Formula, Space group, Case, Theory, Remark, Result, experimental value
NiPd, P-3m1, -1.5% uniaxial strain along [11-20], CHGNet 0.3.0 (machine-learned potential), -, volume per atom 13.3 Å³/atom, -
TiWO4, Cmmm, -3% uniaxial strain parallel to [100], PBE, -, volume per atom 10.9 Å³/atom, -
MoWO6, Pmm2, -, LDA, -, formation energy -2.46 eV per atom, -
MnSrSbF, P4/nmm, +0.75% (001) biaxial strain, r2SCAN, -, volume per atom 22.3 Å³/atom, -
BiSbO4, P21/c, "-4.5% biaxial strain in the (001) plane, other dimensions held", PBEsol, -, hole conductivity effective mass (directional harmonic mean) 1.359 mₑ; strain-induced change in total energy 38.80 meV/atom; average in-plane stress (σ_xx + σ_yy)/2 (tensile > 0) -9.259 GPa, -
GaNaSSe, -, two-dimensional crystal, PBEsol+D3(BJ), doubtful, WF 6.36 eV, -
LiAsSe2, P4/mmm, -, PBE+D2, -, Fermi velocity averaged over the Fermi surface 3.516 10⁵ m/s; total-energy difference E − E_Cc 80.83 meV/atom, -
TaZrSiGe, Pmm2, -, PBEsol, -, a 3.724 angstrom; lattice parameter b 7.640 angstrom; c 4.773 angstrom; density ρ 9.119 g/cm³; average nearest-neighbor distance ⟨d_NN⟩ 2.652 angstrom; distance from zirconium to the closest atom in its first coordination shell 2.708 angstrom, -
AlSc4YN6, P4mm, "(001) in-plane biaxial strain of +2%, no out-of-plane cell relaxation", PBEsol, -, calculated bandgap energy 0.00 eV, -
ZnCdS2, P-4m2, -, LDA, -, volume per atom 21.2 Å³/atom, -
Ga2PSb, R3m, P = 8 GPa, LDA, -, volume per atom 21.6 Å³/atom, -
Sn2Cu3Ag3, Pmm2, +1.5% (001) biaxial strain, PBEsol, -, out-of-plane strain ε_⊥ for the (001) orientation -2.043 %, -
gallium telluride, -, two-dimensional crystal, rSCAN, -, ionisation energy 5.55 eV, -
TiZr, Pm-3m, P = 10 GPa, rSCAN, -, calculated bandgap energy 0.00 eV, -
Ni8YEuMg2, R3m, -, PBE+U, -, formation energy -0.26 eV per atom, -
Ge4ScBi3Te10, Pm, +0.75% (001) biaxial strain, PET-OMAD-S (machine-learned potential), -, strain-induced change in total energy 1.008 meV/atom; average in-plane stress (σ_xx + σ_yy)/2 (tensile > 0) 0.683 GPa, -
GeSnO4, Cmmm, -, PBE, -, Debye characteristic temperature from elastic data 585.8 K, -
ZrWS2Te2, Pm, +1.6% uniaxial strain parallel to [010], PBE+D3(BJ), -, volume per atom 23.6 Å³/atom, -
PbScPBr2, P-6m2, cell parameters taken from ScPbPI2, LDA, -, calculated bandgap energy 0.99 eV, -
BaHF, F-43m, -, PBEsol, -, frequency of the lowest Γ-point optical mode (negative values denote imaginary frequencies) 184.4 1/cm; ⟨ε_∞⟩ 2.958; n_∞ (orientational average) 1.720; birefringence n_∥ − n_⊥ relative to the optic axis 0.000, -
Pd2Ru3Ge2Si3, Cmmm, P = 4.5 GPa, PBEsol, -, calculated bandgap energy 0.00 eV, -
ReMo3Se8, Pmm2, -, SCAN, -, density of states within about 0.4 eV of the Fermi energy 0.215 states/eV per atom, -
Fe2PBi, P-6m2, -, PBEsol, -, total magnetic moment per atom 0.53 Bohr magnetons per atom, -
Zr2SrBaO6, P4/mmm, -2.4% (110) biaxial strain, rigid-ion Morse (force field), -, volume per atom 14.1 Å³/atom, -
NbSnS2Se2, P3m1, P = 8 GPa, LDA, -, density of states within about 0.2 eV of the Fermi energy 0.450 states/eV per atom, -
Ge2SSe, -, "two-dimensional crystal, +2.4% equibiaxial in-plane strain", revPBE, doubtful: it relaxed to a cell whose proportions differ from the given one's by over 8%, strain-induced change in total energy 4.690 meV/atom; mean in-plane 2D stress (positive = tensile) 0.709 N/m, -
Ba3Ti2O7, Fmm2, "+2% biaxial strain in the (001) plane, other dimensions held", r2SCAN+rVV10, doubtful, hole conductivity effective mass (directional harmonic mean) 1.512 mₑ, -
CoNiGeSi, Pmm2, -1% biaxial strain in the (100) plane, SevenNet-0 (machine-learned potential), -, volume per atom 12.2 Å³/atom, -
Al2TeSe, R3m, -, PBE+D3, without LO-TO splitting, top zone-centre optical mode 446 1/cm, -
NbTaAl2N4O2, P1, -2.4% uniaxial strain parallel to [100], PBE, doubtful, effective mass of electrons 4.13 mₑ, -
magnesium germanium nitride, P3m1, -, PBE, -, frequency of the lowest Γ-point optical mode (negative values denote imaginary frequencies) 158.1 1/cm, -
A-type Lu2O3, P-3m1, -, SevenNet-l3i5 (machine-learned potential), -, formation energy -3.61 eV per atom, Lu2O3 (Ia-3): formation enthalpy -1878.2 kJ/mol (298.15 K)